DFT results

[a mean-field microkinetic model on r2SCAN+rVV10//rev-vdW-DF2 (worse than guessing on published processes)] thermal ALD of Rh on Rh(211) using Rh(CH2CHCH2)3 and NH3, doses: 10 Pa for 2 s then 100 Pa for 10 s, with 5 s purges (remark: this model missed its lab check; every site acts as a step edge in the model; the precursor already loosens a ligand as it lands; the model has no sink for the precursor's carbon, so any that stays limits growth; no sign that the precursor is stable; the slab's lower magnetic state isn't used): highest temperature of the ALD window (scanned from 50 to 400 °C) = 400 °C
[a mean-field microkinetic model on RPBE//rev-vdW-DF2 (worse than guessing on published processes)] ABC-type thermal Ru ALD on Ru(10-15) (A = Ru(C6H6)(chd), B = O3, C = H2), doses: 10 Pa for 2 s then 100 Pa for 10 s then 100 Pa for 10 s, with 5 s purges, chd: 1,3-cyclohexadiene (remark: this model missed its lab check; every site acts as a step edge in the model; the precursor already loosens a ligand as it lands; the model has no sink for the precursor's carbon, so any that stays limits growth; no sign that the precursor is stable; the window has gaps; near this end, growth that counts as self-limited may still rise with the dose; near this end, etching may be this functional's error): highest temperature of the ALD window (scanned from 50 to 400 °C) = 250 °C